At the r2SCAN on r2SCAN+rVV10 geometries level, an interstitial O at the 180° domain wall on (010) in polar orthorhombic (Pca21) Hf0.5Zr0.5O2 (wall propagation by O passage through the cation plane, tetragonal mode flipped with zero polar-layer shift (local Pbca stacking), (001)-layered cations, defect charge -2, located at (0, 0, 0.5) of the nonpolar prototype cell, areal defect density 1/(53 Å²)) (remark: not checked against measurements) shows an energy barrier for moving the defect-free domain wall over the same wall area of 0.774 eV.
At the HSE06 on r2SCAN geometries level, interstitially incorporated Ga in amorphous AlN (cell average, taking the minimum-energy configuration from each cell) (remark: not checked against measurements; a learned potential made the glass) shows a transition level (+1/+3) above Ev of 1.46 eV.
According to r2SCAN + T-matrix and Boltzmann transport, vanadium on a lattice site in cubic C (Fd-3m) (charge state -1, 2 unpaired electrons, free-carrier scattering neglected, defect concentration 1 × 10²⁰ cm⁻³, T = 300 K, RTA) (remark: this method missed its lab check on dopants that give free carriers; leaves out scattering by the defect's spin or reorientation) has a cut-off frequency below which phonon modes account for 50% of the lattice heat conduction of 5.5 THz and a mean free path below which phonons carry 50% of the heat of 470 nm.
At the CCSD(T)//ωB97X-D3(BJ) level, the gas-phase reaction CH3CH2SH + Si(NH2)4 → NH3 + Si(NH2)3(SCH2CH3) (second reactant: a molecular model of an amino group; surface modeled: silicon nitride) (remark: not checked against measurements) shows a ΔHr(T = 298 K) of 8.8 kJ/mol.
According to r2SCAN + one-dimensional multiphonon theory with HSE06 coupling, a Be atom occupying a C lattice site in 4H-SiC (P63mc) (quasi-cubic C site, spin moment 0 μB in charge state +4 and 1 μB in charge state +3) (remark: it has rearranged away from the named sites; an unsure charge correction; the repulsion is overstated; such values missed their lab check badly, and real capture can be far faster) has a σp(T = 300 K) for direct multiphonon capture of a hole at a defect of charge +3 of 5.9e-22 cm².
At the r2SCAN+rVV10 level, the reaction GaCl2* + F* + HCl(g) → GaCl3* + HF(g) at the added Ga atom (originally bonded to 6 F) on GaF3(01-12) + 1 GaF3 unit (2.01 nm² surface cell) (remark: not checked against measurements) shows a reaction energy for uptake of the ligand of -0.01 eV.
According to a collision-limit estimate on ωB97M(2)//PBE0-D3(BJ) with Lindemann falloff, the gas-phase reaction MoOI3 → MoI3 + O (remark: not checked against measurements) has a common logarithm of an upper bound to k in s⁻¹ at 300 °C, N2 bath gas at 100 Pa of -40.5.
According to a collision-limit estimate on r2SCAN-D4//PBE0-D3(BJ), the gas-phase reaction Co(MeCp)(chd) → Co(chd) + MeCp (chd: 1,3-cyclohexadiene) (remark: not checked against measurements; a ground state's spin is unsure) has a common logarithm of an upper bound on the high-pressure-limit rate constant in s⁻¹ at 200 °C of -26.4, a common logarithm of an upper bound on the high-pressure-limit rate constant in s⁻¹ at 300 °C of -18.0 and a common logarithm of an upper bound on the high-pressure-limit rate constant in s⁻¹ at 400 °C of -12.2.
According to DFT-PBEsol, wurtzite GaN with Zn on 25% of the cation sites and Si on 25% of the cation sites (stress-free, one quasi-random Ga24Zn12Si12N48 cell, single domain) (remark: not checked against measurements) has a piezoelectric stress constant e33 of 0.78 C/m2, a piezoelectric stress constant e31 of -0.39 C/m2, a piezoelectric stress constant e15 of -0.28 C/m2 and a clamped-film piezoelectric coefficient e31,f of -0.60 C/m2.
According to r2SCAN on HSE06 geometries, B on Si's site next to interstitial Co in diamond cubic Si (Fd-3m) (charge 0, spin 1, about C3v symmetry, nucleus: Si with 4 Si at 2.35 to 2.37 Å, 4.4 Å from the atom with the most spin, mean of 6 alike) (remark: the isotropic part lacks core polarization) has an isotropic part of the ²⁹Si hyperfine tensor of -4.93 MHz and a ²⁹Si dipolar hyperfine coupling T (A∥ = a_iso + 2T) of -0.67 MHz.
At the binary-encounter-Bethe (BEB) theory on Hartree-Fock orbitals with an ωB97M-V threshold level, gaseous C3H6 (name: propene) (remark: not checked against measurements) shows a total electron impact ionisation cross-section at 10 eV of 0.0316 Å², a total electron impact ionisation cross-section at 12 eV of 0.344 Å², a total electron impact ionisation cross-section at 15 eV of 0.923 Å², a total electron impact ionisation cross-section at 20 eV of 2.53 Å², a total electron impact ionisation cross-section at 30 eV of 5.08 Å² and a total electron impact ionisation cross-section at 50 eV of 7.23 Å².
At the HSE06 on r2SCAN+rVV10 geometries level, a free-standing (110) slab of tetragonal (P42/nmc) ZrO2 with 6 cation layers (orientation given for a 3.6 × 3.6 × 5.2 Å bulk cell, each surface carrying 1 adsorbed NH3 per 26 Å²) (remark: not checked against measurements; it may have no barrier to the lower form; only metastable) shows a surface energy γ (mean of both faces, relative to the crystal and free NH3 at 0 K) of 1.23 J/m², a total energy referenced to the bulk monoclinic (P21/c) crystal and isolated NH3 molecules at T = 0 K of 432.8 meV per cation and a total-energy change on adsorption per NH3 added to the pristine slab (negative if stabilizing) of -0.922 eV.
At the r2SCAN on r2SCAN+rVV10 geometries level, intact adsorbed AlCl3 on (111) surface of TiN with a full oxygen overlayer where the next nitrogen layer would lie and hydrogen on every third oxygen atom (adsorbed at a surface density of 1.08 × 10¹⁴ per cm²) (remark: an idealized termination) shows a surface work function in the presence of the adsorbate of 5.22 eV.
At the ωB97M-V//ωB97X-D3(BJ) level, the gas-phase reaction Hf(CH3)2Cp2 + cyclo[OSiH2OSiH2OSiH2] → Hf(OSiH2OSiH2OSiH2CH3)(CH3)Cp2 (second reactant: a molecular model of a siloxane ring of three Si; surface modeled: silica) shows a quantum tunnelling correction factor at 100 °C from the Eckart model for the highest transition state of 1, a quantum tunnelling correction factor at 200 °C from the Eckart model for the highest transition state of 1, a quantum tunnelling correction factor at 300 °C from the Eckart model for the highest transition state of 1 and a quantum tunnelling correction factor at 400 °C from the Eckart model for the highest transition state of 1.
According to ωB97M-V//r2SCAN+rVV10, O2 on clean Ge(100)-p(2×2) with buckled dimers (coverage 0.78 per nm², reacted: split into 2 × O (on Ge), 1 O-O bond opened) (remark: the same calculation in r2SCAN+rVV10 missed its lab check; other products may be lower) has a reactive chemisorption energy, gas-phase reference (negative = exothermic) of -5.52 eV.
At the r2SCAN+rVV10 level, a free-standing (101) film of 4 cation layers cut from tetragonal (P42/nmc) Hf0.5Zr0.5O2 (indexed on a 3.6 × 3.6 × 5.2 Å cell, Hf and Zr in alternate planes, bare) (remark: not checked against measurements; the k-mesh can miss a band edge) shows an electron affinity Eea of the termination with the higher vacuum energy, using the bulk conduction band edge of 2.84 eV and an EA (bulk band edge, lower-vacuum-level surface) of 2.81 eV.
According to DFT-HSE06, O interstitial in amorphous InGaZnO4 (peroxo site, q = 0 geometry: d(O–Ga) = 1.91 Å, d(O–In) = 2.63 Å, d(O′–In) = 2.17 and 2.24 Å, EF = EC, vs. ½O2) (remark: a learned potential made the glass; not checked against measurements, and a related check on crystals missed; a single hole may be bound too weakly; one site in one model; includes a lasting rearrangement of the glass; a lower form of another sort isn't counted) has a formation energy in charge state -1 of 0.29 eV.
At the DFT-r2SCAN level, a pair made of a missing Si atom and a F atom occupying an O lattice site in quartz (SiO2) (P3221) (charge state +1) (remark: such values missed their lab check; an unsure alignment) shows an initial-state O 1s BE shift vs. pristine bulk (one atom, 2.3 Å from defect center) of 3.94 eV, an initial-state O 1s core-level binding-energy shift relative to the perfect crystal (single atom 2.7 Å from the defect center, lower value of the 2 inequivalent sites at that distance) of 1.67 eV, an O 1s BE shift vs. defect-free bulk in the initial-state approximation (single atom 2.7 Å from the defect centre, higher-valued of 2 environments at this distance) of 2.03 eV, an initial-state O 1s BE shift vs. pristine bulk (one atom, 2.8 Å from defect center) of 1.17 eV, an initial-state O 1s BE shift vs. pristine bulk (one atom, 3.0 Å from defect center) of 1.29 eV and an initial-state O 1s BE shift vs. pristine bulk (one atom, 3.1 Å from defect center) of 1.29 eV.
At the DFT-r2SCAN level, a rhombohedral LiNbO3(01-12) slab (R3c) (LiNbO3-type structure, 18.7 Å slab, relaxed in the 1×1 cell, cut between atomic planes 0.98 Å apart, with Li outermost on one side and O on the other, on the side cut with Li outermost, for the Nb atom 1.85 Å below the outermost atom) (remark: may depend on the slab's thickness) shows an atomic displacement along the outward surface normal from the bulk-truncated position of 0.08 Å, a lateral displacement relative to the bulk-terminated position of 0.04 Å, a QTAIM atomic charge of 2.81 e and a minimum Nb-O distance of 1.824 Å.
At the DFT-PBEsol level, Mg/Si co-substituted wurtzite AlN with cation-site fractions of 25% Mg and 25% Si (fully relaxed, single Al24Mg12Si12N48 SQS, single domain) (remark: not checked against measurements) shows an elastic stiffness C11 of 332 GPa, an elastic stiffness C12 of 126 GPa, an elastic stiffness C13 of 104 GPa, an elastic stiffness C33 of 310 GPa and an elastic stiffness C44 of 101 GPa.
At the r2SCAN+rVV10 level, a 5-atom Ni cluster on bare monoclinic HfO2(-111) (lowest form found, unreacted with the surface) (remark: this method missed its lab check; rests on an intact structure that is metastable against reacting with the surface; the program warned about an electronic state) shows an Eb/n relative to isolated adatoms (positive = attractive) of 1.14 eV and an energy to remove one atom from the cluster as an isolated adatom of 1.66 eV.
At the DFT-r2SCAN level, a pair made of a Li interstitial and a Li atom occupying a Ga lattice site in wurtzite GaN (charge -1, Cs symmetry, local vibrational mode: the 6th highest of 9 found about its light atoms, in a phonon gap) (remark: its lab check passed, but had no case like this; further local modes may be missing) shows an isotope shift of the harmonic wavenumber (⁶Li in place of ⁷Li at both of the defect's Li) of 7.3 cm-1 and an isotopic shift in harmonic frequency on replacing ¹⁴N with ¹⁵N at a site 1.85 Å from the defect's Li of -6.9 cm-1.
At the RPBE on rescaled r2SCAN geometries level, one hydrogen atom introduced into the amorphous WSi2 structure (no ZPVE, mean of per-cell values) (remark: not checked against measurements; a cell of the glass isn't fully settled; a learned potential made the glass) shows an energy of solution per solute atom at the most favorable site with respect to gas-phase H2 of 0.16 eV.
At the HSE06 on r2SCAN+rVV10 geometries level, N(O) substitutional point defect at the 180° domain wall with (100) wall plane in FE orthorhombic Pca2_1 Hf0.5Zr0.5O2 (with the tetragonal pattern reversed and the polar layers in register, cations ordered in planes that alternate along c, charge -1, defect at (0.25, 0.75, 0.25) of the non-polar parent's cell, 3-fold O site, one defect per 51 Å² of wall) (remark: not checked against measurements; uncorrected for its images' field, which can attract the wall) shows an absolute energy difference between the two domains of 0.006 eV.
At the r2SCAN+rVV10 level, monoclinic P21/c ZrO2 with 12.5% cation-site Fe doping and 3.12% of O sites vacant for charge compensation (relaxed lattice parameters and positions (zero stress), one Zr28Fe4O62 SQS, no configurational averaging) (remark: not checked against measurements) shows a bulk modulus K (VRH) of 154 GPa and an isotropic aggregate shear modulus, (GV + GR)/2 of 84 GPa.
According to r2SCAN+rVV10 on rev-vdW-DF2 geometries, an ordered monolayer of the phosphonic acid C4H11O3P (R-PO(OH)2 → RPO3* + H2, R = butyl) on clean Ru(0001) single-crystal surface (3.97 molecules per square nanometre, with 1 in the computational cell) (remark: not checked against measurements) has a monolayer formation energy per molecule from the uncoated substrate and the vapor (negative values favorable) of -2.46 eV and a bare-substrate work function of 5.17 eV.
At the transition-state theory on rev-vdW-DF2//r2SCAN+rVV10 level, the reaction BuSH → SBu* + H* (by S-H scission; BuSH = butanethiol) on bare TiC(100) (1.21 nm² cell, gas at 10 Pa) (remark: this method missed its lab check on sticking probabilities; the product can fall back, so it assumes a further step that takes 1 s) shows a log10 of the net turnover frequency in s⁻¹ at 150 °C, neglecting competing reactions of 3.7, a log10 of the net turnover frequency in s⁻¹ at 250 °C, neglecting competing reactions of 0.4, a log10 of the net turnover frequency in s⁻¹ at 350 °C, neglecting competing reactions of -1.9 and a log10 of the net turnover frequency in s⁻¹ at 450 °C, neglecting competing reactions of -3.5.
At the PBE0-D3(BJ)/SMD//B3LYP-D4 level, neutral In–O bond hydrolysis in In(OH)2(H2O)–OIn(OH)2(H2O) (In2O3 cluster model) in water (hydrolysis in pure water, 3 additional explicit water molecules) (remark: this method missed its lab check; the metal has fewer neighbors than in many solids, so may react far more easily than its film; the metal may hold too few waters; ωB97M-V's barriers on metals are below measured ones; forms with a further bridge, which can be much lower, were left out) shows a Δ‡G at 25 °C (greatest increase from the reactants or any preceding local minimum) of 34.3 kJ/mol and a log10 of the reaction rate per bond in 1/s from the Eyring equation for pure water at 25 °C of 6.8.
According to RPBE//rev-vdW-DF2, cyclo[C(CH2CH3)(SiCl2)CHCHCHCH]* → EtCp* + SiCl2* on Si-terminated CoSi2(111) (remark: not checked against measurements) has a ΔEr (each adsorbed species calculated separately) of -0.61 eV.
According to r2SCAN+rVV10, tetragonal ZrO2 in P42/nmc with Si on 12.5% of cation sites, dopants filling adjacent cation planes in sequence, normal to b of the polar phase (fully relaxed Zr28Si4O64 supercell) (remark: this method missed its lab check) has an energy relative to the antipolar Pbca phase of -174.4 meV per formula unit.
According to DFT-HSE06, a Zn atom occupying an Al lattice site in alpha-Al2O3 (R-3c) (charge +1, spin 1, about C3 symmetry, nucleus: O with 4 Al at 1.87 to 1.99 Å, 2.63 Å from the atom with the most spin, mean of 3 alike) has a ¹⁷O hyperfine coupling (Axx + Ayy + Azz)/3 of -3.22 MHz, an anisotropic ¹⁷O hyperfine coupling constant b (A∥ = a + 2b) of -4.78 MHz, a ¹⁷O quadrupole coupling constant of 1.50 MHz, an EFG asymmetry parameter η of 0.82, a local spin population from Voronoi analysis of 0.054 electrons and a l = 0 projected spin population in the atom's PAW sphere of 0.001 electrons.
At the rev-vdW-DF2//r2SCAN+rVV10 level, the ligand transfer F* + BCl3 → Cl* + BFCl2, which hands Cl to a top Mg atom (originally bonded to 5 F) on MgF2(110) (1.58 nm² surface cell) (remark: not checked against measurements; the ligand ends on another atom) shows an overall reaction energy, separated reactants to separated products of -0.14 eV.